Simulation summary

Formula	System	Method	Remark	Result
methylated amorphous SiO2 with 2.8 × 10¹⁴ Si-CH3/cm² and 1.4 × 10¹⁴ OH/cm² (SiOCH model)	reaction O-H* + SiMe2(tBu)(NMe2) → O-SiMe2(tBu)* + HNMe2 (SiMe2(tBu)(NMe2) = (tert-butyl)(dimethylamino)dimethylsilane), 1.45 nm² cell	ωB97M-V//r²SCAN+rVV10	not checked against measurements; one patch of a glass that a learned potential made; the slab may have a lower form	ΔE_rxn (separated reactants → adsorbed products) -1.52 eV; energy of the separated products relative to the separated reactants -1.08 eV; gaseous product desorption energy 0.44 eV
elementary step BH2N(C(CH3)(NCH(CH3)2))(CH(CH3)2)* → BHN(C(CH3)(NCH(CH3)2))(CH(CH3)2)* + H* over Co(0001)	-	rev-vdW-DF2	this method missed its lab check	activation energy (E_a) relative to the adsorbed reactant state 0.40 eV; E_TS − E(gas-phase reactant) -1.89 eV
gas-phase reaction AsPhCl2 → AsCl2 + Ph	-	ωB97M(2)//PBE0-D3(BJ)	not checked against measurements	bond strength as the dissociation enthalpy at T = 298 K 312.0 kJ mol⁻¹
heavily doped InP (F-43m) with 3.12% substitution of In by Cd ([Cd] = 6.1×10²⁰ cm⁻³)	periodic array of neutral dopants, at the undoped r2SCAN+rVV10 lattice, no spin-orbit coupling	r²SCAN	the same calculation in HSE06 missed its lab check	calculated band-gap change ΔE_g for jellium hole doping of the pure host to the same carrier concentration 0.012 eV; optical bandgap increase of the undoped host with as many holes in a homogeneous neutralizing background 0.336 eV; hole optical effective mass (undoped host, same hole concentration, jellium background) 0.515 m0; unscreened intraband plasma energy ħω_p of the undoped host cell charged with an equal number of holes in jellium 1.28 eV
step in which adsorbed CH3C(C)CHC(CH3)CH2O and adsorbed O react to give adsorbed CH3C(C)CHC(CH3)CHO and adsorbed OH on Ru(0001)	-	RPBE//rev-vdW-DF2	not checked against measurements	reaction energy with each species adsorbed separately 0.38 eV
NO adsorbate on 4H-SiC(0001) with a complete Si–H termination layer	coverage 1.02 per nm², reacted: NOH (with H from the surface, on Si)	rev-vdW-DF2//r²SCAN+rVV10	not checked against measurements; other products may be lower	reactive adsorption energy from the gas (negative if exothermic) -1.19 eV
free pair of neutral bromine and iridium atoms	lowest electronic state found, relative to the separate atoms	scalar-relativistic Hartree-Fock	not checked against measurements; lacks spin-orbit coupling, which matters here	interaction potential at an internuclear distance of 1.8 Å 4.094 eV; interaction potential at an internuclear distance of 2 Å 0.298 eV; interaction potential at an internuclear distance of 2.2 Å -1.196 eV
bare Si(100) in the p(2×2) buckled-dimer reconstruction	reacted W(CO)6 (split into C5O5W (on Si) and CO (on Si)), coverage 0.85 per nm²	r²SCAN on r²SCAN+rVV10 geometries	other products may be lower	adsorbate-induced vacuum level shift relative to the adsorbate-free surface -0.01 eV
the gas-phase protolysis TiF4 + HN(CH3)2 → Ti(N(CH3)2)F3 + HF	-	transition-state theory with Eckart tunneling on CCSD(T)//ωB97X-D3(BJ)	the same calculation in ωB97M-V missed its lab check on rates; its basis overbinds saddles with such heavy atoms, so the barrier is probably too low	log10 of the high-pressure-limit rate constant (cm³ molecule⁻¹ s⁻¹) at 100 °C -21.1; log10 of the high-pressure-limit rate constant (cm³ molecule⁻¹ s⁻¹) at 200 °C -19.5; log10 of the high-pressure-limit rate constant (cm³ molecule⁻¹ s⁻¹) at 300 °C -18.5; log10 of the high-pressure-limit rate constant (cm³ molecule⁻¹ s⁻¹) at 400 °C -17.7
F⁻-mediated Ge–Ge scission of Ge(SiH3)2(OH)-GeH3 (a cluster representing SiGe) in aqueous medium	3 further explicit waters, etchant at 1 mol/L, direct path with no adduct	ωB97M-V/SMD//B3LYP-D4	this method missed its lab check; ωB97M-V's barriers for Ge and SiGe are far above those from measured etch rates	effective activation Gibbs energy at 25 °C (maximum rise above the lowest preceding minimum, reactants included) 131.3 kJ mol⁻¹; log10 of the per-bond transition state theory rate in s⁻¹ at 25 °C in 1 M etchant -10.2; Eyring log(k_2/M⁻¹ s⁻¹) per bond at 25 °C and infinite dilution -10.2
reaction in which HOCl oxidizes the Si-Si bond of the silicon model cluster Si(OH)3-SiH3 in water	3 further explicit waters, etchant at 1 mol/L, one-step oxidation	DLPNO-CCSD(T)/CBS//B3LYP-D4 plus ωB97M-V/SMD solvation	this method missed its lab check; the change with temperature is unreliable	log10 of the per-bond transition state theory rate in s⁻¹ at 80 °C in 1 M etchant -1.1
polar orthorhombic (Pca21) ZrO2 with Gd on 12.5% of the cation sites and Ta on 12.5% of the cation sites	stress-free, one quasi-random Zr24Gd4Ta4O64 cell, single domain, axis 1 the long one and 3 along the polarization as counted from fluorite	PBEsol	not checked against measurements	clamped-film piezoelectric coefficient d33,f along c -5.62 pm/V
H3PO4-assisted hydrolysis of the Si–N bond in the silicon nitride cluster model Si(OH)3-NH2 in aqueous solution	3 further explicit waters, etchant at 1 mol/L, associative path	DLPNO-CCSD(T)/CBS//B3LYP-D4 plus ωB97M-V/SMD solvation	this method missed its lab check; in ωB97M-V/SMD it lies below a neighboring minimum, so is no barrier from that side	ΔG of TS2 vs. separated reactants (H transfer, 25 °C) -0.4 kJ mol⁻¹
isolated Sn atom on defective free-standing ML 1T-SnS2 (one V_S, upper S sublayer)	-	RPBE on r²SCAN+rVV10 geometries	the same calculation in r2SCAN+rVV10 missed its lab check; a site away from the opening is lower	adsorption energy at the most stable site, relative to the isolated atom (positive = bound) 2.79 eV; ΔE at the most stable site, relative to an adatom on the defect-free sheet -0.85 eV
the gas-phase dissociation Ta(NEt)Cl3 → Ta(NEt)Cl2 + Cl	-	ωB97M-V//ωB97X-D3(BJ)	not checked against measurements	ΔE_diss(0 K) 4.87 eV
Br⁻ production by DEA to gas-phase AlH2Br with AlH2 as the neutral fragment	-	ωB97M-V//ωB97X-D3(BJ)	not checked against measurements	thermochemical threshold E_th(0 K) 1.20 eV
elementary step SiFI3* → SiFI2* + I* on the Ru/Si-terminated (110) surface of RuSi in the CsCl structure type	-	harmonic transition-state theory on RPBE//rev-vdW-DF2	the saddle is mainly another motion than the bond's breaking	common logarithm of the rate constant of the back reaction in s⁻¹ per site, at 300 °C and unit coverages -4.7; log10 of the reactive uptake coefficient per gas-surface collision at T = 300 °C -9.0
reaction Ti(N(CH3)2)(Cp)* → Ti(Cp)* + N(CH3)2* on Si-terminated C54-TiSi2(111)	-	optB88-vdW//rev-vdW-DF2	this method puts whole depositions too far uphill	reaction energy with each species adsorbed separately -0.40 eV
La-substituted wurtzite AlN (16.7% cation-site substitution)	(0001) film at -2% biaxial strain, one quasi-random Al40La8N48 cell	LDA	not checked against measurements	longitudinal acoustic velocity along c (open circuit) 8.81 km/s
gaseous NClBr⁻	triplet, in loosely held pieces, anion of: bromochloronitrogen	PBE0-D3(BJ)//ωB97X-D3(BJ)	-	singlet–triplet splitting ΔE_ST (singlet minus triplet, no ZPE) 0.44 eV
bare wurtzite ZnO(10-10) surface	surface Zn atom (bonded to 3 O; 1.0 Å below the adsorbate-free surface's top heavy atom) beside the adsorbed product of the step Hf(NEtMe)4 → Hf(NEtMe)3* + NEtMe*, coverage 0.75 per nm²	r²SCAN ΔSCF on r²SCAN+rVV10 geometries	its lab check passed, but had no case like this; the product may have lower forms	Zn 2p3/2 binding energy shift relative to the substrate peak 0.70 eV; initial-state Zn 2p3/2 chemical shift referenced to the substrate signal 0.80 eV; final-state relaxation term in BE(Zn 2p3/2) − BE(substrate Zn 2p3/2) -0.10 eV
amorphous TiO2 with 4.1 OH per nm²	MoCl5 adsorbed on a full inhibitor layer of 3-hexyne (bound by hexyne + H* → C6H11*; 2.7 per nm²), less one molecule per cell,, 1.46 nm² cell	r²SCAN+rVV10	not checked against measurements; one patch of a glass that a learned potential made	adsorption energy for molecular (undissociated) adsorption, negative if favourable -1.45 eV
bare (0001) face of beta-Si3N4	C atom (in CH3; bonded to 3 H, and to Si of the surface) of reacted CH4 (split into CH3 (on Si) and H (on N)), coverage 0.67 per nm²	PBEsol ΔSCF on r²SCAN+rVV10 geometries	not checked against measurements; the surface is metastable, as it has a lower form; other products may be lower	C 1s binding energy shift relative to C bonded to 4 H in gas-phase CH4 -1.67 eV
the reaction cyclo[C(CH2CH3)(O)CHCHCHCH]* → CH3CH2C(O)CHCHCHCH* on Ni(111)	-	harmonic transition-state theory on rev-vdW-DF2	this method missed its lab check on barriers	log10 of the forward rate coefficient in s⁻¹ at 200 °C 7.9; log10 of the forward rate coefficient in s⁻¹ at 300 °C 8.8; log10 of the forward rate coefficient in s⁻¹ at 400 °C 9.5; log10 k_b(300 °C) in s⁻¹, backward reaction 5.1